We ran r²SCAN on a Zn atom (bonded to 5 O; 3.88 Å from the defect) at an O vacancy (charge 0; the missing O was bonded to 4 Zn; nearest metals Zn at 1.4 Å, Zn at 1.6 Å, Zn at 1.7 Å, Zn at 2.3 Å and Zn at 3.1 Å) in amorphous In-Zn mixed oxide with a molar In-to-Zn ratio of 1:2 (remark: not checked against measurements; a learned potential made the glass; with the core hole its sign may differ) and found that its Zn 1s BE shift (initial state only) vs. mean Zn BE of the defect-free film is 0.21 eV and its initial-state Zn 1s core-level shift (CLS) from the same atom's binding energy in the pristine structure is 0.12 eV.
When a Zn atom (bonded to 4 O; 2.54 Å from the defect) at an O vacancy with one H 2.2 Å away (charge -1; as H on metal; the missing O was bonded to 4 Zn; the metals nearest to the vacant site are Zn at 1.6 Å, Zn at 1.6 Å, Zn at 1.9 Å, Zn at 2.3 Å and Zn at 3.4 Å) in amorphous In-Zn mixed oxide with a molar In-to-Zn ratio of 1:5 is calculated with r²SCAN (remark: not checked against measurements; a learned potential made the glass; it may ionize in a larger cell; metals trap two of the electrons, and in HSE06 such forms are almost never as stable as charge +1; without the cell's charged background, about 0.2 eV higher per unit of positive charge; with the core hole its sign may differ), the Zn 1s BE shift (initial state only) vs. mean Zn BE of the defect-free film is 0.01 eV and the initial-state Zn 1s core-level shift (CLS) from the same atom's binding energy in the pristine structure is -0.08 eV.
When a Zn atom (bonded to 5 O; to 4 O without the defect; 2.73 Å from the defect) at interstitial H (charge -1; as a hydroxyl; nearest metals Zn at 2.5 Å, Zn at 2.5 Å, In at 2.7 Å, Zn at 2.7 Å and Zn at 2.8 Å) in amorphous 1:1:4 indium-gallium-zinc oxide is calculated with r²SCAN (remark: not checked against measurements; a learned potential made the glass; metals trap two of the electrons, and in HSE06 such forms are almost never as stable as charge +1; includes a lasting rearrangement of the glass; without the cell's charged background, about 0.2 eV higher per unit of positive charge; with the core hole its sign may differ), the Zn 1s BE shift (initial state only) vs. mean Zn BE of the defect-free film is -0.51 eV and the initial-state Zn 1s core-level shift (CLS) from the same atom's binding energy in the pristine structure is -0.80 eV.
We ran r²SCAN on a Zn atom (bonded to 4 O and 1 H; to 4 O without the defect; 1.78 Å from the defect) at interstitial H (charge -1; as H on metal; nearest metals Zn at 1.7 Å, Zn at 1.8 Å, Zn at 1.9 Å, Ga at 3.5 Å and In at 3.5 Å) in amorphous 2:1:3 indium-gallium-zinc oxide (remark: not checked against measurements; a learned potential made the glass; usually not the lowest form at this charge; includes a lasting rearrangement of the glass; without the cell's charged background, about 0.2 eV higher per unit of positive charge; with the core hole its sign may differ) and found that its Zn 1s BE shift (initial state only) vs. mean Zn BE of the defect-free film is 0.31 eV and its initial-state Zn 1s core-level shift (CLS) from the same atom's binding energy in the pristine structure is 0.61 eV.
We ran r²SCAN on a Zn atom (bonded to 4 O; 3.79 Å from the defect) at an O vacancy holding one H (charge -1; as H on metal; the missing O was bonded to 1 In, 1 Ga and 2 Zn; nearest metals Ga at 1.5 Å, Zn at 1.9 Å, In at 2.0 Å, Zn at 2.7 Å and Zn at 2.8 Å) in amorphous 5:1:6 indium-gallium-zinc oxide (remark: not checked against measurements; a learned potential made the glass; it may ionize in a larger cell; metals trap two of the electrons, and in HSE06 such forms are almost never as stable as charge +1; without the cell's charged background, about 0.2 eV higher per unit of positive charge; with the core hole its sign may differ) and found that its Zn 1s BE shift (initial state only) vs. mean Zn BE of the defect-free film is -0.17 eV and its initial-state Zn 1s core-level shift (CLS) from the same atom's binding energy in the pristine structure is 0.07 eV.
We ran r²SCAN on a Zn atom (bonded to 4 O; 2.83 Å from the defect) at an O vacancy (charge +2; the missing O was bonded to 1 In and 2 Zn; nearest metals Zn at 2.2 Å, In at 2.2 Å, Zn at 2.2 Å, Zn at 2.5 Å and Zn at 2.8 Å) in amorphous In-Zn mixed oxide with a molar In-to-Zn ratio of 1:3 (remark: not checked against measurements; a learned potential made the glass; without the cell's charged background, about 0.2 eV higher per unit of positive charge; with the core hole its sign may differ) and found that its Zn 1s BE shift (initial state only) vs. mean Zn BE of the defect-free film is -0.32 eV and its initial-state Zn 1s core-level shift (CLS) from the same atom's binding energy in the pristine structure is 0.06 eV.
When a Zn atom (neighbours O at 1.91, 2.00 and 2.12 Å; H at 1.58 Å; nearest metal Zn at 2.92 Å; 1.58 Å from the defect) at an O vacancy with one H 2.2 Å away (charge -1; as H on metal; the missing O was bonded to 1 Ga and 3 Zn; the metals nearest to the vacant site are Zn at 1.5 Å, Zn at 1.9 Å, Zn at 2.1 Å, Ga at 2.3 Å and Ga at 3.4 Å) in amorphous Ga-Zn mixed oxide with a molar Ga-to-Zn ratio of 1:1 is calculated with r²SCAN (remark: not checked against measurements; a learned potential made the glass; the structure isn't a minimum in HSE06; metals trap two of the electrons; without the cell's charged background, about 0.2 eV higher per unit of positive charge; with the core hole its sign may differ), the Zn 1s BE shift (initial state only) vs. mean Zn BE of the defect-free film is 0.19 eV and the initial-state Zn 1s core-level shift (CLS) from the same atom's binding energy in the pristine structure is -0.15 eV.
When a Zn atom (bonded to 4 O; 2.84 Å from the defect) at interstitial H (charge +1; as a hydroxyl; nearest metals Ga at 2.5 Å, Ga at 2.6 Å, Ga at 2.6 Å, Zn at 2.7 Å and In at 2.8 Å) in amorphous 2:3:1 indium-gallium-zinc oxide is calculated with r²SCAN (remark: not checked against measurements; a learned potential made the glass; without the cell's charged background, about 0.2 eV higher per unit of positive charge; with the core hole its sign may differ), the Zn 1s BE shift (initial state only) vs. mean Zn BE of the defect-free film is 0.22 eV and the initial-state Zn 1s core-level shift (CLS) from the same atom's binding energy in the pristine structure is 0.14 eV.
We ran r²SCAN on a Zn atom (neighbours O at 1.90, 2.00 and 2.05 Å; H at 1.62 Å; nearest metal In at 2.75 Å; 1.62 Å from the defect) at an O vacancy holding one H (charge -1; as H on metal; the missing O was bonded to 3 In and 1 Zn; nearest metals In at 2.0 Å, In at 2.0 Å, Zn at 2.3 Å, In at 2.5 Å and In at 3.7 Å) in amorphous 5:1:3 indium-gallium-zinc oxide (remark: not checked against measurements; a learned potential made the glass; it may ionize in a larger cell; metals trap two of the electrons, and in HSE06 such forms are almost never as stable as charge +1; without the cell's charged background, about 0.2 eV higher per unit of positive charge; with the core hole its sign may differ) and found that its Zn 1s BE shift (initial state only) vs. mean Zn BE of the defect-free film is -0.01 eV and its initial-state Zn 1s core-level shift (CLS) from the same atom's binding energy in the pristine structure is 0.20 eV.
When a Zn atom (bonded to 5 O; to 4 O without the defect; 2.45 Å from the defect) at interstitial H (charge -1; as a hydroxyl; nearest metals Zn at 2.4 Å, Zn at 2.4 Å, Ga at 2.6 Å, In at 2.7 Å and Ga at 3.0 Å) in amorphous 1:3:6 indium-gallium-zinc oxide is calculated with r²SCAN (remark: not checked against measurements; a learned potential made the glass; metals trap two of the electrons, and in HSE06 such forms are almost never as stable as charge +1; includes a lasting rearrangement of the glass; without the cell's charged background, about 0.2 eV higher per unit of positive charge; with the core hole its sign may differ), the Zn 1s BE shift (initial state only) vs. mean Zn BE of the defect-free film is -0.23 eV and the initial-state Zn 1s core-level shift (CLS) from the same atom's binding energy in the pristine structure is -0.49 eV.